Calculated properties

1. monoclinic HoTb2Tl3Se6 (C2/m, no. 12): r2SCAN+rVV10 shifted to the HSE06 gap refractive index for 589 nm light polarised parallel to the a-axis 2.95, n (E ∥ b, λ = 589 nm) 2.95, RI (λ = 589 nm, ⊥ ab plane) 3.07
2. lintisite (Na3LiTi2Si4O14·2H2O): r2SCAN shifted to the HSE06 gap index of refraction at 589 nm along a principal axis tilted 11° from a 1.71, n (E ∥ b, λ = 589 nm) 1.72, refractive index (589 nm, 10° from c) 1.74
3. Na2YVF8 (Cmmm): r2SCAN+U shifted to the HSE06 gap refractive index for 589 nm light polarised parallel to the a-axis 1.47, n (E ∥ b, λ = 589 nm) 1.40, refractive index nc at 589 nm 1.44
4. monoclinic C4H8Br2CdN8 (P2_1/c, no. 14): r2SCAN+rVV10 shifted to the HSE06 gap index of refraction at 589 nm along a principal axis tilted 31° from a 1.64, n (E ∥ b, λ = 589 nm) 1.81, refractive index (589 nm, 20° from c) 2.04
5. monoclinic SnRbBr2F (P2_1/m, no. 11): r2SCAN+rVV10 shifted to the HSE06 gap refractive index (589 nm, 42° from c) 1.90, index of refraction at 589 nm along a principal axis tilted 24° from a 2.16, n (E ∥ b, λ = 589 nm) 2.27
6. orthorhombic SnLa2O5 (Pbam, no. 55): r2SCAN shifted to the HSE06 gap refractive index for 589 nm light polarised parallel to the a-axis 2.08, n (E ∥ b, λ = 589 nm) 2.17, refractive index nc at 589 nm 2.19
7. monoclinic C10H16Ga2 (P2_1/c, no. 14): r2SCAN+rVV10 shifted to the HSE06 gap refractive index (589 nm, 4° from c) 1.75, n (E ∥ b, λ = 589 nm) 1.83, index of refraction at 589 nm approximately perpendicular to the bc-plane 1.90
8. Ni2P2Se3S3 (P1): r2SCAN+rVV10 shifted to the HSE06 gap RI (λ = 589 nm, ⊥ ab plane) 2.57, principal refractive index at 589 nm approximately along b* 3.34, index of refraction at 589 nm along a principal axis tilted 7° from a 3.40
9. Li5SiN3 (C2/c): r2SCAN shifted to the HSE06 gap index of refraction at 589 nm approximately perpendicular to the bc-plane 2.06, refractive index (589 nm, 6° from c) 2.08, n (E ∥ b, λ = 589 nm) 2.08
10. orthorhombic AuCaP (Pnma, no. 62): r2SCAN shifted to the HSE06 gap refractive index for 589 nm light polarised parallel to the a-axis 5.08, n (E ∥ b, λ = 589 nm) 3.96, refractive index nc at 589 nm 4.31
11. tetragonal CdCeAsN (P4/nmm, no. 129): r2SCAN shifted to the HSE06 gap no(589 nm) 4.30, refractive index nc at 589 nm 5.23
12. Hg4OF6 (P63mc): r2SCAN shifted to the HSE06 gap no(589 nm) 2.06, refractive index nc at 589 nm 2.05
13. tetragonal MoGaInO6 (P4_2nm, no. 102): r2SCAN shifted to the HSE06 gap no(589 nm) 2.48, refractive index nc at 589 nm 2.52
14. tetragonal Ru2K4OF10 (I4/mmm, no. 139): r2SCAN shifted to the HSE06 gap no(589 nm) 1.56, refractive index nc at 589 nm 4.30
15. BaTi2O5 (Pnma): r2SCAN shifted to the HSE06 gap refractive index for 589 nm light polarised parallel to the a-axis 2.15, n (E ∥ b, λ = 589 nm) 2.05, refractive index nc at 589 nm 2.07
16. rhombohedral Mn4CoO8 (R-3m, no. 166): r2SCAN+U shifted to the HSE06 gap no(589 nm) 2.65, refractive index nc at 589 nm 2.29